At the r2SCAN level, Ca2Al6O11 (calcium aluminum oxide) in P4_2/mnm shows a mass density of 3.92 g/cm^3, a decomposition energy (negative if stable) of 27 meV per atom and a cohesive energy (E_coh) of 6.29 eV per atom.
At the r2SCAN level, cubic perovskite RbCdF3 shows a mass density of 4.92 g/cm^3, a decomposition energy (negative if stable) of -13 meV per atom and a cohesive energy (E_coh) of 3.60 eV per atom. As measured, it has a density of 4.971 g/cm³ (perovskite (cubic), 298 K, X-ray).
At the r2SCAN level, Mg2Ti3O8 (magnesium titanium oxide) in P4_332 shows a mass density of 3.56 g/cm^3, a decomposition energy (negative if stable) of 39 meV per atom and a cohesive energy (E_coh) of 6.32 eV per atom.
According to r2SCAN, K2Hf9N12 (potassium hafnium nitride) in C2/m has a mass density of 9.57 g/cm^3, a decomposition energy (negative if stable) of 32 meV per atom, a cohesive energy (E_coh) of 6.78 eV per atom and a DOS(EF) of 0.16 per eV per atom.
According to r2SCAN+rVV10, Cs2MgIr8Al5Ge2 in I4/mmm has a mass density of 10.87 g/cm^3.
At the r2SCAN level, Ti3B16O6N16 in P-3 shows a mass density of 2.58 g/cm^3, a decomposition energy (negative if stable) of 43 meV per atom and a cohesive energy (E_coh) of 6.79 eV per atom.
According to r2SCAN, PaPdGa5 intermetallic in P4/mmm has a mass density of 8.82 g/cm^3, a decomposition energy (negative if stable) of -32 meV per atom, a cohesive energy (E_coh) of 4.00 eV per atom and a DOS(EF) of 0.34 per eV per atom.
According to r2SCAN+U, α-Al2O3 in R-3c has a mass density of 3.99 g/cm^3. Measurements on Al2O3 (R-3c) find a density of 3.9 g/cm³ (Dupont fibre).
At the r2SCAN+rVV10 level, K2Br in P63/mmc shows a mass density of 1.83 g/cm^3, a decomposition energy (negative if stable) of 74 meV per atom, a cohesive energy (E_coh) of 2.35 eV per atom and a DOS(EF) of 0.27 per eV per atom.
According to r2SCAN, Pd7Sc2Nb12Mo8Se8S32 in R3m has a mass density of 5.62 g/cm^3, a decomposition energy (negative if stable) of 52 meV per atom, a cohesive energy (E_coh) of 5.03 eV per atom and a DOS(EF) of 0.28 per eV per atom.
At the r2SCAN level, Lu2C in P-3m1 shows a mass density of 9.65 g/cm^3, a decomposition energy (negative if stable) of 40 meV per atom, a cohesive energy (E_coh) of 5.87 eV per atom and a DOS(EF) of 0.54 per eV per atom.
According to r2SCAN, Pd3Tl intermetallic in Pm-3m has a mass density of 13.12 g/cm^3, a cohesive energy (E_coh) of 3.81 eV per atom and a DOS(EF) of 0.857 per eV per atom.
According to r2SCAN, Ba3Ca4H12BrCl in P-6 has a mass density of 3.42 g/cm^3, a decomposition energy (negative if stable) of 79 meV per atom and a cohesive energy (E_coh) of 3.05 eV per atom.
At the r2SCAN+rVV10 level, CsRbNi12In14 intermetallic in P-3m1 shows a mass density of 7.49 g/cm^3, a decomposition energy (negative if stable) of 11 meV per atom, a cohesive energy (E_coh) of 3.70 eV per atom and a DOS(EF) of 0.43 per eV per atom.
According to r2SCAN+rVV10, ZnBePN3 in Cc has a mass density of 4.54 g/cm^3, a decomposition energy (negative if stable) of 12 meV per atom and a cohesive energy (E_coh) of 4.82 eV per atom.
According to r2SCAN+rVV10, Hg2Cd in P63/mmc has a mass density of 12.35 g/cm^3, a cohesive energy (E_coh) of 0.91 eV per atom and a DOS(EF) of 0.336 per eV per atom.